DFT results

| compound | case | theory | remark | result |
|---|---|---|---|---|
| amorphous In-Ga oxide (In:Ga = 1:2) | O atom (bonded to 3 In at 2.03 to 2.20 Å), defect-free, quenched sample 7 | r²SCAN | such values missed their lab check; a learned potential made the glass | ¹⁷O quadrupole coupling constant (C_Q) 5.62 MHz; electric field gradient asymmetry parameter 0.59 |
| InGaZnO$_{4}$ with an amorphous structure | O atom (bonded to 2 In and 1 Ga; 2.80 Å from the defect) at an O vacancy with one H 4.1 Å away (charge -1; as H on metal; the missing O was bonded to 2 Ga and 1 Zn; the metals nearest to the vacant site are In at 2.0 Å, In at 2.1 Å, In at 2.4 Å, Ga at 2.8 Å and Ga at 3.5 Å) | LAK on r2SCAN geometries | such values missed their lab check; a learned potential made the glass; it may ionize in a larger cell; metals trap two of the electrons, and in HSE06 such forms are almost never as stable as charge +1 | ¹⁷O quadrupole coupling constant (C_Q) 5.31 MHz |
| a-Ga-Zn-O (cation ratio Ga:Zn = 2:1) | O atom (bonded to 2 Ga and 1 Zn at 1.82 to 1.93 Å), defect-free, quenched sample 5 | r²SCAN | such values missed their lab check; a learned potential made the glass | ¹⁷O quadrupole coupling constant (C_Q) 5.22 MHz; electric field gradient asymmetry parameter 0.47 |
| amorphous phase of In-Ga-Zn-O with 2:1:3 cation stoichiometry | O atom (bonded to 2 Ga and 2 Zn; 2.57 Å from the defect) at an O vacancy (charge +2; the missing O was bonded to 1 In, 1 Ga and 2 Zn; nearest metals Zn at 2.1 Å, Zn at 2.3 Å, In at 2.4 Å, Ga at 2.4 Å and Zn at 3.3 Å) | LAK on r2SCAN geometries | such values missed their lab check; a learned potential made the glass | ¹⁷O quadrupole coupling constant (C_Q) -3.25 MHz |
| a-In-Zn-O (cation ratio In:Zn = 1:1) | O atom (bonded to 2 In and 2 Zn; 3.00 Å from the defect) at an O vacancy with one H 2.3 Å away (charge -1; as H on metal; the missing O was bonded to 1 In and 3 Zn; the metals nearest to the vacant site are In at 1.9 Å, Zn at 2.0 Å, Zn at 2.2 Å, Zn at 2.2 Å and In at 3.0 Å) | LAK on r2SCAN geometries | such values missed their lab check; a learned potential made the glass; it may ionize in a larger cell; metals trap two of the electrons, and in HSE06 such forms are almost never as stable as charge +1; the sign means little, as η is near 1 | ¹⁷O quadrupole coupling constant (C_Q) 1.66 MHz |
| amorphous In-Ga oxide (In:Ga = 1:5) | O atom (bonded to 3 Ga; 2.79 Å from the defect) at an O vacancy (charge 0; the missing O was bonded to 3 Ga; nearest metals Ga at 1.7 Å, Ga at 2.2 Å, Ga at 2.2 Å, Ga at 3.4 Å and Ga at 3.5 Å) | r²SCAN | such values missed their lab check; a learned potential made the glass; includes a lasting rearrangement of the glass | ¹⁷O quadrupole coupling constant (C_Q) 4.65 MHz; electric field gradient asymmetry parameter 0.60 |
| amorphous In-Ga-Zn oxide (In:Ga:Zn = 1:1:4) | O atom (bonded to 2 In and 1 Zn at 1.86 to 2.10 Å), defect-free, quenched sample 6 | HSE06 on r2SCAN geometries | such values missed their lab check; a learned potential made the glass | ¹⁷O quadrupole coupling constant (C_Q) 5.51 MHz |
| a-Ga-Zn-O (cation ratio Ga:Zn = 1:5) | O atom (bonded to 1 Ga and 2 Zn; 3.23 Å from the defect) at interstitial H (charge -1; as H on metal; nearest metals Zn at 1.7 Å, Zn at 1.7 Å, Zn at 2.2 Å, Zn at 2.8 Å and Zn at 3.4 Å) | LAK on r2SCAN geometries | such values missed their lab check; a learned potential made the glass; usually not the lowest form at this charge; the sign means little, as η is near 1 | ¹⁷O quadrupole coupling constant (C_Q) -3.55 MHz |
| a-In-Zn-O (cation ratio In:Zn = 5:1) | O atom (bonded to 3 In and 1 Zn; 2.52 Å from the defect) at interstitial H (charge -1; as H on metal; nearest metals In at 1.8 Å, In at 1.9 Å, In at 2.1 Å, Zn at 3.1 Å and In at 3.4 Å) | r²SCAN | such values missed their lab check; a learned potential made the glass; the structure isn't a minimum in HSE06; usually not the lowest form at this charge | ¹⁷O quadrupole coupling constant (C_Q) 1.68 MHz; electric field gradient asymmetry parameter 0.34 |
| amorphous phase of In-Ga-Zn-O with 1:2:1 cation stoichiometry | O atom (bonded to 1 In, 2 Ga and 1 Zn; 3.71 Å from the defect) at an O vacancy with one H 3.9 Å away (charge -1; as H on metal; the missing O was bonded to 1 In, 2 Ga and 1 Zn; the metals nearest to the vacant site are Ga at 1.8 Å, In at 2.0 Å, In at 2.2 Å, Zn at 2.5 Å and In at 3.2 Å) | LAK on r2SCAN geometries | such values missed their lab check; a learned potential made the glass; the structure isn't a minimum in HSE06; metals trap two of the electrons, and in HSE06 such forms are almost never as stable as charge +1 | ¹⁷O quadrupole coupling constant (C_Q) 4.04 MHz |
| a-In-Ga-O (cation ratio In:Ga = 3:1) | O atom (bonded to 3 In; 3.05 Å from the defect) at an O vacancy (charge +2; the missing O was bonded to 3 In and 1 Ga; nearest metals In at 2.2 Å, Ga at 2.2 Å, In at 2.3 Å, In at 2.5 Å and In at 3.3 Å) | r²SCAN | such values missed their lab check; a learned potential made the glass; the structure isn't a minimum in HSE06 | ¹⁷O quadrupole coupling constant (C_Q) 4.10 MHz; electric field gradient asymmetry parameter 0.83 |
| amorphous phase of In-Ga-Zn-O with 3:2:1 cation stoichiometry | O atom (bonded to 2 In and 1 Ga; 3.11 Å from the defect) at an O vacancy holding one H (charge +1; as H on metal; the missing O was bonded to 3 In and 1 Ga; nearest metals In at 2.1 Å, In at 2.3 Å, In at 2.3 Å, Ga at 2.4 Å and Ga at 3.7 Å) | HSE06 on r2SCAN geometries | such values missed their lab check; a learned potential made the glass | ¹⁷O quadrupole coupling constant (C_Q) 5.44 MHz |
| amorphous phase of In-Ga-Zn-O with 2:3:1 cation stoichiometry | O atom (bonded to 3 In and 1 Ga; 3.71 Å from the defect) at interstitial H (charge +1; as a hydroxyl; nearest metals Ga at 2.3 Å, Zn at 2.5 Å, In at 2.6 Å, Ga at 3.0 Å and In at 3.2 Å) | HSE06 on r2SCAN geometries | such values missed their lab check; a learned potential made the glass; the sign means little, as η is near 1 | ¹⁷O quadrupole coupling constant (C_Q) -1.96 MHz |
| amorphous In-Ga oxide (In:Ga = 2:1) | O atom (bonded to 1 In and 2 Ga; 3.96 Å from the defect) at interstitial H (charge +1; as a hydroxyl; nearest metals Ga at 2.4 Å, In at 2.6 Å, Ga at 2.7 Å, In at 2.7 Å and Ga at 2.8 Å) | r²SCAN | such values missed their lab check; a learned potential made the glass | ¹⁷O quadrupole coupling constant (C_Q) 5.80 MHz; electric field gradient asymmetry parameter 0.55 |
| amorphous In-Ga-Zn oxide (In:Ga:Zn = 1:4:1) | O atom (bonded to 1 In and 3 Ga; 2.68 Å from the defect) at an O vacancy (charge 0; the missing O was bonded to 2 Ga; nearest metals Ga at 1.7 Å, Ga at 1.7 Å, Zn at 2.7 Å, Ga at 2.9 Å and Zn at 3.1 Å) | HSE06 on r2SCAN geometries | such values missed their lab check; a learned potential made the glass | ¹⁷O quadrupole coupling constant (C_Q) 3.71 MHz |
| amorphous phase of In-Ga-Zn-O with 3:1:2 cation stoichiometry | O atom (bonded to 1 In, 2 Ga and 1 Zn; 3.70 Å from the defect) at interstitial H (charge -1; as a hydroxyl; nearest metals Ga at 2.4 Å, Ga at 2.5 Å, In at 2.6 Å, In at 2.7 Å and Zn at 3.2 Å) | HSE06 on r2SCAN geometries | such values missed their lab check; a learned potential made the glass; it may ionize in a larger cell; metals trap two of the electrons, and in HSE06 such forms are almost never as stable as charge +1 | ¹⁷O quadrupole coupling constant (C_Q) -2.97 MHz |
| a-Ga-Zn-O (cation ratio Ga:Zn = 1:2) | O atom (bonded to 4 Zn; 3.37 Å from the defect) at an O vacancy with one H 3.9 Å away (charge -1; as H on metal; the missing O was bonded to 4 Zn; the metals nearest to the vacant site are Zn at 1.6 Å, Zn at 1.8 Å, Zn at 1.9 Å, Zn at 2.1 Å and Zn at 2.9 Å) | r²SCAN | such values missed their lab check; a learned potential made the glass; it may ionize in a larger cell; metals trap two of the electrons, and in HSE06 such forms are almost never as stable as charge +1 | ¹⁷O quadrupole coupling constant (C_Q) -2.57 MHz; electric field gradient asymmetry parameter 0.07 |
| amorphous phase of In-Ga-Zn-O with 1:3:2 cation stoichiometry | O atom (bonded to 1 Ga and 2 Zn; 3.90 Å from the defect) at an O vacancy (charge +2; the missing O was bonded to 2 Ga and 1 Zn; nearest metals Ga at 1.9 Å, Zn at 2.6 Å, Ga at 2.6 Å, Ga at 3.3 Å and Zn at 3.4 Å) | r²SCAN | such values missed their lab check; a learned potential made the glass | ¹⁷O quadrupole coupling constant (C_Q) -2.91 MHz; electric field gradient asymmetry parameter 0.81 |
| a-Ga-Zn-O (cation ratio Ga:Zn = 1:1) | O atom (bonded to 3 Ga and 1 Zn at 1.91 to 2.04 Å), defect-free, quenched sample 3 | r²SCAN | such values missed their lab check; a learned potential made the glass | ¹⁷O quadrupole coupling constant (C_Q) 1.11 MHz; electric field gradient asymmetry parameter 0.48 |
| a-Ga-Zn-O (cation ratio Ga:Zn = 5:1) | O atom (bonded to 1 Ga and 2 Zn; 3.47 Å from the defect) at interstitial H (charge -1; as a hydroxyl; nearest metals Ga at 2.5 Å, Ga at 2.8 Å, Ga at 2.8 Å, Ga at 2.8 Å and Zn at 3.2 Å) | r²SCAN | such values missed their lab check; a learned potential made the glass; metals trap two of the electrons | ¹⁷O quadrupole coupling constant (C_Q) 4.78 MHz; electric field gradient asymmetry parameter 0.86 |
| a-In-Zn-O (cation ratio In:Zn = 1:3) | O atom (bonded to 4 Zn; 2.77 Å from the defect) at interstitial H (charge -1; as H on metal; nearest metals Zn at 1.6 Å, Zn at 1.9 Å, In at 2.2 Å, Zn at 3.0 Å and Zn at 3.1 Å) | HSE06 on r2SCAN geometries | such values missed their lab check; a learned potential made the glass; usually not the lowest form at this charge | ¹⁷O quadrupole coupling constant (C_Q) 1.74 MHz |
| amorphous phase of In-Ga-Zn-O with 2:1:2 cation stoichiometry | O atom (bonded to 1 In and 2 Ga; 3.32 Å from the defect) at an O vacancy (charge +2; the missing O was bonded to 2 In, 1 Ga and 1 Zn; nearest metals Ga at 1.6 Å, Zn at 1.9 Å, In at 2.5 Å, In at 2.7 Å and In at 3.3 Å) | r²SCAN | such values missed their lab check; a learned potential made the glass; includes a lasting rearrangement of the glass | ¹⁷O quadrupole coupling constant (C_Q) 5.62 MHz; electric field gradient asymmetry parameter 0.22 |
| a-In-Zn-O (cation ratio In:Zn = 1:5) | O atom (bonded to 1 In and 3 Zn; to 1 In and 4 Zn without the defect; 3.26 Å from the defect) at interstitial H (charge -1; as a hydroxyl; nearest metals Zn at 2.3 Å, Zn at 2.3 Å, Zn at 2.6 Å, In at 2.6 Å and In at 2.6 Å) | r²SCAN | such values missed their lab check; a learned potential made the glass; metals trap two of the electrons, and in HSE06 such forms are almost never as stable as charge +1 | ¹⁷O quadrupole coupling constant (C_Q) -2.64 MHz; electric field gradient asymmetry parameter 0.64 |
| a-In-Zn-O (cation ratio In:Zn = 1:2) | O atom (bonded to 3 In; 3.70 Å from the defect) at an O vacancy (charge 0; the missing O was bonded to 2 In and 2 Zn; nearest metals In at 1.8 Å, Zn at 1.8 Å, Zn at 2.5 Å, In at 2.7 Å and Zn at 3.1 Å) | HSE06 on r2SCAN geometries | such values missed their lab check; a learned potential made the glass | ¹⁷O quadrupole coupling constant (C_Q) 3.92 MHz |
| In$_{2}$O$_{3}$ with an amorphous structure | O atom (bonded to 4 In; 2.48 Å from the defect) at an O vacancy (charge +2; the missing O was bonded to 4 In; nearest metals In at 2.1 Å, In at 2.1 Å, In at 2.6 Å, In at 3.0 Å and In at 3.5 Å) | r²SCAN | such values missed their lab check; a learned potential made the glass | ¹⁷O quadrupole coupling constant (C_Q) 3.86 MHz; electric field gradient asymmetry parameter 0.22 |
| a-In-Zn-O (cation ratio In:Zn = 2:1) | O atom (bonded to 3 In and 1 Zn; 2.72 Å from the defect) at an O vacancy holding one H (charge +1; as H on metal; the missing O was bonded to 2 In and 2 Zn; nearest metals Zn at 1.8 Å, Zn at 2.0 Å, In at 2.1 Å, In at 3.0 Å and In at 3.7 Å) | r²SCAN | such values missed their lab check; a learned potential made the glass; includes a lasting rearrangement of the glass | ¹⁷O quadrupole coupling constant (C_Q) 2.93 MHz; electric field gradient asymmetry parameter 0.13 |
| amorphous phase of In-Ga-Zn-O with 5:1:3 cation stoichiometry | O atom (bonded to 2 In and 1 Ga at 1.87 to 2.11 Å), defect-free, quenched sample 5 | r²SCAN | such values missed their lab check; a learned potential made the glass | ¹⁷O quadrupole coupling constant (C_Q) 5.71 MHz; electric field gradient asymmetry parameter 0.15 |
| amorphous phase of In-Ga-Zn-O with 1:3:6 cation stoichiometry | O atom (bonded to 4 Zn; 3.28 Å from the defect) at an O vacancy with one H 2.4 Å away (charge -1; as H on metal; the missing O was bonded to 2 In, 1 Ga and 1 Zn; the metals nearest to the vacant site are In at 1.7 Å, Ga at 1.9 Å, Zn at 2.3 Å, In at 2.6 Å and Zn at 3.4 Å) | r²SCAN | such values missed their lab check; a learned potential made the glass; it may ionize in a larger cell; metals trap two of the electrons, and in HSE06 such forms are almost never as stable as charge +1 | ¹⁷O quadrupole coupling constant (C_Q) -1.85 MHz; electric field gradient asymmetry parameter 0.56 |
| amorphous phase of In-Ga-Zn-O with 3:1:1 cation stoichiometry | O atom (bonded to 3 In and 1 Ga; 3.99 Å from the defect) at an O vacancy (charge 0; the missing O was bonded to 2 In and 1 Ga; nearest metals In at 1.4 Å, Ga at 1.8 Å, In at 2.9 Å, In at 3.3 Å and Zn at 3.5 Å) | HSE06 on r2SCAN geometries | such values missed their lab check; a learned potential made the glass; includes a lasting rearrangement of the glass | ¹⁷O quadrupole coupling constant (C_Q) -2.51 MHz |
| amorphous phase of In-Ga-Zn-O with 4:1:1 cation stoichiometry | O atom (bonded to 3 In and 1 Ga; 2.27 Å from the defect) at an O vacancy (charge +2; the missing O was bonded to 2 In and 1 Ga; nearest metals In at 2.0 Å, Ga at 2.1 Å, In at 2.7 Å, Zn at 3.1 Å and Ga at 3.1 Å) | r²SCAN | such values missed their lab check; a learned potential made the glass | ¹⁷O quadrupole coupling constant (C_Q) 2.84 MHz; electric field gradient asymmetry parameter 0.65 |
| amorphous phase of In-Ga-Zn-O with 10:1:1 cation stoichiometry | O atom (bonded to 3 In and 1 Ga; 2.88 Å from the defect) at an O vacancy with one H 3.6 Å away (charge -1; as H on metal; the missing O was bonded to 3 In and 1 Zn; the metals nearest to the vacant site are In at 1.7 Å, In at 2.0 Å, In at 2.3 Å, In at 3.5 Å and In at 3.9 Å) | r²SCAN | such values missed their lab check; a learned potential made the glass; it may ionize in a larger cell; metals trap two of the electrons, and in HSE06 such forms are almost never as stable as charge +1 | ¹⁷O quadrupole coupling constant (C_Q) -3.21 MHz; electric field gradient asymmetry parameter 0.56 |
| amorphous In-Ga oxide (In:Ga = 1:1) | O atom (bonded to 1 In and 2 Ga; 2.82 Å from the defect) at an O vacancy holding one H (charge -1; as H on metal; the missing O was bonded to 1 In and 3 Ga; nearest metals In at 1.5 Å, Ga at 1.7 Å, Ga at 2.1 Å, Ga at 2.7 Å and Ga at 3.0 Å) | r²SCAN | such values missed their lab check; a learned potential made the glass; metals trap two of the electrons, and in HSE06 such forms are almost never as stable as charge +1; includes a lasting rearrangement of the glass | ¹⁷O quadrupole coupling constant (C_Q) 6.27 MHz; electric field gradient asymmetry parameter 0.19 |